Calculated properties

[BLYP] GeSiCSn in R3m, (11-20) surface, 5.6 Å film: workfunction = 4.38 eV
[DFT-r2SCAN] ilmenite-type ZnTiO₃, neutral Vac_Zn center, 40-atom supercell: mean radial displacement of the defect's first coordination shell (positive outward) = 0.117 Å, max. displacement of host atoms = 0.166 Å
[rigid-ion Morse (force field)] Mg₃ZnO₄ in Pm3̄m: cell volume per atom = 9.4 Å³/atom
[MACE-MPA-0 (machine-learned potential)] WMo₃N₄ in P6̄m2: elastic stiffness constant C44 = 195.0 GPa, ν_H = 0.289, aggregate compressional wave velocity V_P = 8.026 km/s, speed of sound (shear waves, polycrystal) = 4.370 km/s, elastic Debye temperature θ_D = 675.0 K